Relaxed structures from a DFT study of Ir on Si's site at the Frank partial of interstitial type in Si (Fd-3m)

They can include metastable forms and reference structures, such as a clean host or a free molecule. Learned potentials proposed many of the starting structures, and made any amorphous part.

The defect in the dipole's cell (IrSi623, charge -1), relaxed in r2SCAN:
624
Lattice="20.0514 -20.3168 -0.0005 20.2121 20.3168 -0.0013 0 0 15.3992" pbc="T T T"
Si 25.351 -12.399 0.013
Si 25.374 -10.056 0.041
Si 18.657 -9.754 0.021
Si 14.123 -9.153 0.015
Si 20.908 -9.002 0.032
Si 14.145 -6.763 0.047
Si 23.338 5.923 0.05
Si 25.567 6.813 0.031
Si 18.8 9.019 0.03
Si 25.581 9.202 0
Si 21.048 9.774 0.012
Si 14.323 10.048 0.047
Si 14.332 12.391 0.017
Si 27.659 -9.533 0.075
Si 27.665 -7.151 0.076
Si 20.95 -6.647 0.06
Si 29.926 -6.576 0.064
Si 23.236 -5.954 0.067
Si 16.382 -5.894 0.062
Si 29.957 -4.191 0.063
Si 23.317 -3.57 0.089
Si 16.402 -3.514 0.106
Si 25.628 -2.862 0.09
Si 11.806 -2.809 0.12
Si 18.685 -2.735 0.105
Si 25.754 -0.42 0.129
Si 21.056 2.753 0.101
Si 27.846 3.026 0.106
Si 23.331 3.541 0.087
Si 16.46 3.599 0.121
Si 16.5 5.974 0.084
Si 9.775 6.551 0.118
Si 18.779 6.668 0.063
Si 12.042 7.128 0.101
Si 12.04 9.507 0.077
Si 18.744 -0.364 0.167
Si 21.027 0.38 0.152
Si 27.991 0.624 0.232
Si 14.171 2.888 0.153
Si 9.753 4.156 0.17
Si 14.184 0.469 0.267
Si 11.918 -0.296 0.425
Si 8.282 -1.332 1.482
Si 5.992 -1.133 1.611
Si 31.399 1.4 1.555
Si 33.649 -1.122 1.676
Si 5.928 1.128 1.668
Si 33.665 1.144 1.711
Si 19.706 -19.146 1.782
Si 8.502 -3.626 1.847
Si 35.771 -1.939 1.776
Si 3.814 1.954 1.76
Si 37.766 1.976 1.778
Si 22.119 16.013 1.846
Si 22.057 18.354 1.754
Si 19.906 19.158 1.78
Si 24.104 -16.064 1.88
Si 17.54 -15.997 1.866
Si 19.737 -15.206 1.875
Si 26.436 -13.256 1.938
Si 13.09 -13.186 1.892
Si 19.747 -12.873 1.909
Si 15.269 -12.216 1.908
Si 21.983 -12.145 1.922
Si 15.284 -9.861 1.936
Si 10.816 -9.553 1.908
Si 17.513 -9.008 1.949
Si 10.862 -7.178 1.898
Si 6.381 -4.756 1.85
Si 33.32 -4.733 1.895
Si 35.613 -4.246 1.879
Si 31.202 3.688 1.887
Si 6.351 4.736 1.901
Si 33.303 4.81 1.872
Si 28.843 7.26 1.918
Si 22.198 9.038 1.94
Si 28.89 9.629 1.91
Si 24.424 9.904 1.925
Si 17.702 12.152 1.918
Si 24.429 12.26 1.892
Si 19.935 12.885 1.9
Si 26.613 13.236 1.875
Si 13.25 13.258 1.939
Si 19.927 15.217 1.865
Si 28.741 -10.45 2.006
Si 22.016 -9.809 1.953
Si 24.292 -9.182 1.967
Si 31.003 -7.506 1.989
Si 24.329 -6.817 1.99
Si 17.54 -6.646 1.981
Si 26.61 -6.201 2.001
Si 12.987 -6.023 1.975
Si 19.806 -5.871 1.988
Si 26.68 -3.793 2.018
Si 12.978 -3.589 2.034
Si 19.855 -3.506 2.018
Si 28.965 -3.191 2.044
Si 22.155 -2.776 2.015
Si 15.243 -2.735 2.039
Si 22.234 -0.398 2.049
Si 24.542 0.365 2.05
Si 17.609 2.796 2.046
Si 24.499 2.77 2.014
Si 19.898 3.53 2.022
Si 26.714 3.711 2.039
Si 19.924 5.894 1.99
Si 26.715 6.122 1.983
Si 13.11 6.196 2.029
Si 22.185 6.676 1.972
Si 15.391 6.819 2.006
Si 8.691 7.488 2.027
Si 15.411 9.182 1.973
Si 17.685 9.816 1.953
Si 10.957 10.433 1.999
Si 29.185 -0.768 2.131
Si 17.595 0.42 2.098
Si 10.789 3.15 2.129
Si 13.072 3.79 2.068
Si 15.322 -0.341 2.162
Si 10.87 0.713 2.429
Si 8.81 -0.063 3.344
Si 30.959 0.18 3.484
Si 5.011 -1.919 3.56
Si 7.129 1.596 3.588
Si 34.637 1.943 3.639
Si 20.714 -18.345 3.717
Si 32.554 -1.567 3.66
Si 2.852 -1.155 3.669
Si 36.793 -1.144 3.699
Si 2.806 1.157 3.687
Si 36.785 1.17 3.712
Si 18.885 18.358 3.707
Si 20.811 -16.003 3.796
Si 23.031 -15.267 3.809
Si 16.452 -15.225 3.799
Si 23.071 -12.953 3.844
Si 16.428 -12.902 3.83
Si 18.641 -12.096 3.839
Si 11.962 -10.219 3.834
Si 9.711 -6.527 3.814
Si 5.174 -4.208 3.767
Si 9.727 -4.139 3.796
Si 32.26 -3.865 3.824
Si 7.435 3.879 3.822
Si 29.982 4.211 3.814
Si 34.496 4.238 3.791
Si 29.991 6.588 3.83
Si 32.129 7.736 3.82
Si 27.741 10.273 3.836
Si 21.048 12.116 3.828
Si 27.783 12.634 3.81
Si 23.259 12.93 3.814
Si 16.61 12.956 3.84
Si 16.635 15.271 3.803
Si 23.218 15.251 3.776
Si 18.848 16.014 3.786
Si 25.352 -12.397 3.863
Si 25.375 -10.053 3.891
Si 18.656 -9.754 3.871
Si 27.66 -9.527 3.927
Si 14.125 -9.156 3.864
Si 20.906 -9.005 3.881
Si 27.666 -7.145 3.928
Si 14.146 -6.764 3.896
Si 20.943 -6.653 3.91
Si 29.935 -6.582 3.935
Si 23.224 -5.964 3.917
Si 16.385 -5.893 3.91
Si 23.288 -3.585 3.941
Si 25.581 -2.879 3.942
Si 18.691 -2.735 3.948
Si 21.058 2.752 3.947
Si 27.938 2.864 3.909
Si 23.332 3.536 3.934
Si 23.337 5.921 3.9
Si 16.501 5.973 3.932
Si 18.78 6.667 3.912
Si 25.557 6.83 3.9
Si 12.041 7.131 3.948
Si 18.801 9.019 3.879
Si 25.575 9.214 3.863
Si 12.039 9.512 3.923
Si 21.048 9.775 3.862
Si 14.323 10.047 3.896
Si 14.334 12.39 3.861
Si 29.956 -4.193 3.956
Si 16.406 -3.514 3.953
Si 11.806 -2.81 3.97
Si 25.664 -0.454 4.001
Si 18.761 -0.364 4.001
Si 27.978 0.319 4.005
Si 21.055 0.378 3.973
Si 14.172 2.886 4.001
Si 16.46 3.598 3.969
Si 9.751 4.156 4.019
Si 9.775 6.552 3.967
Si 14.184 0.467 4.114
Si 11.918 -0.297 4.274
Si 8.277 -1.332 5.333
Si 5.987 -1.132 5.464
Si 5.924 1.129 5.52
Si 31.384 1.374 5.498
Si 19.705 -19.146 5.65
Si 35.83 -1.946 5.644
Si 33.724 -1.109 5.603
Si 33.668 1.154 5.553
Si 3.808 1.953 5.615
Si 22.052 18.357 5.604
Si 19.899 19.16 5.632
Si 24.101 -16.065 5.731
Si 17.54 -15.997 5.721
Si 19.737 -15.207 5.728
Si 13.081 -13.198 5.745
Si 10.862 -7.186 5.748
Si 6.379 -4.753 5.703
Si 33.332 -4.74 5.746
Si 35.623 -4.25 5.73
Si 8.501 -3.625 5.699
Si 37.766 1.976 5.655
Si 31.185 3.681 5.732
Si 33.306 4.794 5.73
Si 24.425 12.266 5.747
Si 19.934 12.887 5.749
Si 26.611 13.24 5.73
Si 19.927 15.219 5.714
Si 22.119 16.016 5.696
Si 26.435 -13.257 5.788
Si 19.746 -12.875 5.761
Si 15.264 -12.226 5.759
Si 21.982 -12.147 5.772
Si 15.279 -9.868 5.787
Si 22.013 -9.811 5.804
Si 10.815 -9.564 5.758
Si 24.289 -9.185 5.817
Si 17.508 -9.014 5.799
Si 31.008 -7.518 5.847
Si 24.32 -6.82 5.841
Si 17.533 -6.652 5.832
Si 12.987 -6.027 5.824
Si 19.797 -5.878 5.838
Si 26.755 3.61 5.84
Si 6.349 4.735 5.75
Si 19.923 5.892 5.839
Si 26.729 6.056 5.806
Si 22.183 6.674 5.822
Si 28.845 7.229 5.763
Si 22.196 9.038 5.791
Si 15.413 9.179 5.82
Si 28.89 9.607 5.758
Si 17.686 9.816 5.801
Si 24.419 9.912 5.782
Si 17.703 12.152 5.766
Si 13.255 13.25 5.786
Si 28.741 -10.451 5.856
Si 26.601 -6.205 5.854
Si 26.649 -3.794 5.869
Si 12.979 -3.592 5.883
Si 19.84 -3.514 5.869
Si 28.928 -3.16 5.897
Si 22.133 -2.785 5.868
Si 15.245 -2.737 5.886
Si 22.191 -0.407 5.904
Si 24.477 0.35 5.91
Si 17.601 0.418 5.936
Si 17.609 2.794 5.894
Si 24.498 2.751 5.856
Si 19.897 3.527 5.869
Si 13.073 3.788 5.916
Si 13.111 6.192 5.875
Si 15.391 6.817 5.854
Si 8.69 7.487 5.876
Si 10.96 10.423 5.852
Si 15.326 -0.343 6.005
Si 10.79 3.149 5.978
Si 28.875 -0.706 6.124
Si 10.874 0.713 6.277
Si 8.815 -0.062 7.191
Si 30.829 0.047 7.317
Si 5.001 -1.916 7.413
Si 7.135 1.597 7.434
Si 32.522 -1.597 7.519
Si 2.839 -1.156 7.527
Si 2.804 1.156 7.546
Si 34.576 1.929 7.529
Si 20.711 -18.348 7.582
Si 5.171 -4.204 7.617
Si 9.729 -4.141 7.644
Si 36.809 -1.145 7.578
Si 36.743 1.168 7.576
Si 23.214 15.257 7.628
Si 18.851 16.013 7.638
Si 18.898 18.358 7.572
Si 20.809 -16.005 7.65
Si 23.029 -15.269 7.66
Si 16.447 -15.235 7.655
Si 23.069 -12.955 7.695
Si 16.421 -12.911 7.683
Si 25.35 -12.4 7.714
Si 18.634 -12.103 7.69
Si 11.959 -10.227 7.685
Si 25.372 -10.057 7.741
Si 18.649 -9.761 7.721
Si 14.121 -9.162 7.715
Si 20.899 -9.013 7.732
Si 14.143 -6.769 7.746
Si 9.711 -6.531 7.662
Si 32.255 -3.892 7.671
Si 7.436 3.879 7.671
Si 29.966 4.168 7.677
Si 34.488 4.228 7.657
Si 23.339 5.914 7.746
Si 29.99 6.562 7.683
Si 25.572 6.794 7.729
Si 32.123 7.724 7.674
Si 18.799 9.019 7.729
Si 25.583 9.19 7.7
Si 21.045 9.776 7.712
Si 14.326 10.042 7.743
Si 27.743 10.262 7.682
Si 21.045 12.118 7.679
Si 14.34 12.386 7.709
Si 27.786 12.626 7.657
Si 23.253 12.937 7.665
Si 16.615 12.954 7.691
Si 16.64 15.269 7.657
Si 27.658 -9.533 7.776
Si 27.659 -7.151 7.778
Si 20.932 -6.661 7.761
Si 29.925 -6.581 7.777
Si 23.211 -5.975 7.769
Si 16.38 -5.898 7.761
Si 29.942 -4.184 7.794
Si 23.261 -3.597 7.795
Si 16.399 -3.518 7.804
Si 25.547 -2.893 7.801
Si 11.808 -2.811 7.819
Si 18.681 -2.739 7.8
Si 21.02 0.376 7.826
Si 21.054 2.749 7.794
Si 27.899 2.825 7.785
Si 14.172 2.886 7.85
Si 23.332 3.531 7.776
Si 16.46 3.596 7.818
Si 16.5 5.972 7.782
Si 9.776 6.55 7.816
Si 18.778 6.666 7.761
Si 12.044 7.12 7.796
Si 12.045 9.495 7.768
Si 25.541 -0.468 7.889
Si 18.739 -0.366 7.852
Si 9.752 4.155 7.868
Si 27.8 0.291 7.98
Si 14.19 0.467 7.962
Si 11.923 -0.298 8.122
Si 8.282 -1.332 9.178
Si 5.993 -1.132 9.309
Si 5.936 1.129 9.367
Si 33.556 1.128 9.435
Si 31.245 1.277 9.381
Si 19.679 -19.147 9.506
Si 6.38 -4.754 9.549
Si 8.502 -3.626 9.545
Si 35.801 -1.945 9.503
Si 33.682 -1.13 9.472
Si 3.823 1.954 9.46
Si 37.73 1.968 9.521
Si 22.115 16.017 9.55
Si 22.042 18.358 9.467
Si 19.886 19.159 9.506
Si 24.104 -16.064 9.58
Si 17.532 -16.004 9.578
Si 19.731 -15.212 9.58
Si 26.436 -13.259 9.637
Si 13.068 -13.218 9.601
Si 19.741 -12.879 9.612
Si 15.252 -12.238 9.611
Si 21.977 -12.152 9.623
Si 15.272 -9.878 9.638
Si 10.813 -9.567 9.607
Si 17.502 -9.021 9.65
Si 10.861 -7.187 9.597
Si 33.337 -4.755 9.596
Si 35.622 -4.253 9.579
Si 31.159 3.615 9.594
Si 6.351 4.734 9.6
Si 33.281 4.766 9.589
Si 28.847 7.215 9.616
Si 22.196 9.036 9.637
Si 28.891 9.597 9.606
Si 24.421 9.904 9.617
Si 17.701 12.152 9.621
Si 24.427 12.261 9.587
Si 19.932 12.888 9.602
Si 13.258 13.237 9.633
Si 26.611 13.239 9.573
Si 19.924 15.22 9.569
Si 28.741 -10.456 9.704
Si 22.007 -9.816 9.654
Si 24.284 -9.192 9.668
Si 31.014 -7.545 9.674
Si 24.311 -6.829 9.691
Si 17.527 -6.658 9.682
Si 26.592 -6.218 9.706
Si 12.986 -6.028 9.675
Si 19.79 -5.884 9.69
Si 26.629 -3.81 9.719
Si 12.978 -3.592 9.734
Si 19.829 -3.52 9.722
Si 28.912 -3.192 9.741
Si 22.116 -2.79 9.724
Si 15.243 -2.737 9.738
Si 17.608 2.794 9.744
Si 24.475 2.751 9.711
Si 19.896 3.527 9.718
Si 26.733 3.611 9.706
Si 19.923 5.891 9.687
Si 26.724 6.053 9.659
Si 13.111 6.192 9.728
Si 22.184 6.672 9.667
Si 15.391 6.817 9.705
Si 8.69 7.483 9.725
Si 15.412 9.181 9.673
Si 17.685 9.815 9.653
Si 10.962 10.405 9.689
Si 22.135 -0.412 9.765
Si 17.598 0.418 9.795
Si 24.392 0.352 9.783
Si 10.791 3.148 9.828
Si 13.074 3.788 9.767
Si 15.325 -0.342 9.86
Si 28.801 -0.743 9.982
Si 10.876 0.712 10.125
Si 8.817 -0.066 11.04
Si 5.015 -1.92 11.258
Si 30.726 -0.06 11.329
Si 7.139 1.596 11.286
Si 20.728 -18.346 11.415
Si 32.504 -1.617 11.409
Si 2.858 -1.156 11.371
Si 2.818 1.156 11.385
Si 36.683 1.163 11.434
Si 34.494 1.903 11.407
Si 18.852 18.361 11.436
Si 20.814 -16.005 11.498
Si 23.032 -15.269 11.509
Si 16.43 -15.244 11.506
Si 23.069 -12.956 11.544
Si 16.412 -12.918 11.534
Si 18.628 -12.108 11.54
Si 11.958 -10.228 11.534
Si 9.71 -6.528 11.51
Si 5.174 -4.208 11.465
Si 9.728 -4.139 11.493
Si 32.264 -3.917 11.519
Si 36.746 -1.151 11.458
Si 7.437 3.879 11.521
Si 29.963 4.147 11.542
Si 34.467 4.209 11.515
Si 29.993 6.548 11.535
Si 32.119 7.723 11.527
Si 25.578 9.203 11.543
Si 27.741 10.268 11.523
Si 21.048 12.115 11.527
Si 27.784 12.631 11.501
Si 23.258 12.929 11.511
Si 16.609 12.955 11.543
Si 16.632 15.27 11.513
Si 23.217 15.25 11.475
Si 18.842 16.014 11.491
Si 25.349 -12.403 11.563
Si 25.37 -10.062 11.59
Si 18.646 -9.765 11.572
Si 27.654 -9.541 11.626
Si 14.12 -9.162 11.565
Si 20.896 -9.016 11.582
Si 27.66 -7.164 11.625
Si 14.143 -6.769 11.597
Si 20.929 -6.664 11.612
Si 29.937 -6.644 11.6
Si 23.208 -5.978 11.62
Si 16.38 -5.897 11.613
Si 29.964 -4.28 11.586
Si 23.257 -3.602 11.645
Si 21.048 2.752 11.648
Si 27.886 2.823 11.642
Si 23.321 3.538 11.631
Si 23.334 5.921 11.596
Si 16.501 5.974 11.633
Si 18.78 6.666 11.611
Si 25.56 6.815 11.57
Si 12.043 7.126 11.648
Si 18.8 9.018 11.579
Si 12.042 9.504 11.623
Si 21.047 9.773 11.56
Si 14.324 10.046 11.596
Si 14.333 12.39 11.569
Si 16.4 -3.517 11.657
Si 25.539 -2.896 11.651
Si 11.807 -2.81 11.669
Si 18.682 -2.738 11.656
Si 25.489 -0.474 11.728
Si 18.738 -0.365 11.716
Si 21.019 0.378 11.702
Si 14.173 2.887 11.701
Si 16.461 3.598 11.669
Si 9.754 4.155 11.718
Si 9.776 6.55 11.666
Si 27.727 0.279 11.812
Si 14.188 0.468 11.815
Si 11.921 -0.297 11.973
Si 8.285 -1.333 13.03
Si 5.996 -1.133 13.16
Si 5.935 1.128 13.217
Si 19.706 -19.149 13.331
Si 33.482 1.082 13.31
Si 3.821 1.954 13.309
Si 37.765 1.972 13.33
Si 22.058 18.353 13.303
Si 19.907 19.157 13.334
Si 24.105 -16.065 13.43
Si 17.54 -16.002 13.419
Si 19.736 -15.207 13.425
Si 10.861 -7.181 13.445
Si 6.381 -4.756 13.399
Si 35.608 -4.252 13.435
Si 8.502 -3.626 13.396
Si 35.709 -1.939 13.386
Si 33.554 -1.172 13.434
Si 29.2 -0.807 13.413
Si 33.264 4.774 13.44
Si 28.89 9.615 13.447
Si 24.428 12.26 13.439
Si 19.934 12.885 13.449
Si 26.613 13.236 13.423
Si 19.925 15.217 13.416
Si 22.119 16.012 13.396
Si 26.436 -13.259 13.488
Si 13.068 -13.212 13.452
Si 19.746 -12.875 13.459
Si 15.251 -12.232 13.461
Si 21.982 -12.147 13.472
Si 15.275 -9.873 13.488
Si 22.014 -9.81 13.503
Si 10.814 -9.558 13.454
Si 24.291 -9.184 13.517
Si 17.505 -9.017 13.5
Si 31.005 -7.529 13.543
Si 24.328 -6.818 13.538
Si 17.532 -6.654 13.533
Si 12.986 -6.025 13.524
Si 19.797 -5.878 13.542
Si 33.318 -4.74 13.473
Si 26.677 -3.792 13.548
Si 28.988 -3.241 13.473
Si 31.148 3.609 13.471
Si 26.712 3.67 13.532
Si 6.351 4.734 13.45
Si 19.923 5.893 13.54
Si 26.719 6.093 13.494
Si 22.184 6.675 13.521
Si 28.845 7.24 13.453
Si 22.197 9.038 13.489
Si 15.411 9.182 13.524
Si 17.685 9.815 13.502
Si 24.423 9.904 13.47
Si 10.959 10.417 13.55
Si 17.701 12.151 13.469
Si 13.248 13.251 13.493
Si 28.741 -10.456 13.556
Si 26.612 -6.205 13.552
Si 12.978 -3.59 13.584
Si 19.841 -3.514 13.576
Si 22.135 -2.782 13.58
Si 15.242 -2.735 13.589
Si 22.172 -0.404 13.635
Si 31.171 1.249 13.562
Si 17.608 2.796 13.597
Si 24.478 2.764 13.559
Si 19.896 3.529 13.574
Si 13.073 3.79 13.618
Si 13.111 6.195 13.579
Si 15.391 6.819 13.555
Si 8.691 7.484 13.576
Si 15.322 -0.341 13.713
Si 17.593 0.42 13.651
Si 24.446 0.364 13.66
Si 10.791 3.15 13.678
Si 10.874 0.714 13.977
Si 8.815 -0.064 14.892
Si 5.013 -1.92 15.107
Si 7.135 1.596 15.137
Si 2.854 -1.157 15.217
Si 2.814 1.156 15.233
Si 36.756 1.163 15.241
Si 34.593 1.918 15.179
Si 20.724 -18.345 15.259
Si 20.814 -16.003 15.345
Si 16.443 -15.233 15.346
Si 5.175 -4.208 15.315
Si 9.728 -4.14 15.344
Si 32.165 -1.48 15.303
Si 36.801 -1.151 15.263
Ir 30.218 0.02 15.349
Si 34.488 4.217 15.341
Si 23.218 15.25 15.325
Si 18.846 16.009 15.337
Si 18.891 18.353 15.261
Si 23.032 -15.267 15.357
Si 23.071 -12.954 15.393
Si 16.424 -12.908 15.378
Si 18.638 -12.097 15.387
Si 11.959 -10.211 15.383
Si 9.711 -6.529 15.361
Si 32.26 -3.823 15.384
Si 7.436 3.879 15.372
Si 29.96 4.251 15.392
Si 29.984 6.613 15.385
Si 32.123 7.748 15.375
Si 27.744 10.267 15.376
Si 21.048 12.116 15.377
Si 27.785 12.63 15.353
Si 23.259 12.929 15.362
Si 16.61 12.955 15.392
Si 16.632 15.269 15.359
